Computed values

## bare GaAs (110) slab subjected to +1.5% in-plane strain, reaction PH3(g) → PH2* + H* (dissociative adsorption; PH2 goes to the Ga atom and H to the As atom) at two bonded surface atoms (bare Ga and bare As), 1.39 nm² simulation cell
r2SCAN+rVV10 results
product-state bond length of the newly formed P–Ga bond: 2.33 Å
product-state bond length of the newly formed H–As bond: 1.51 Å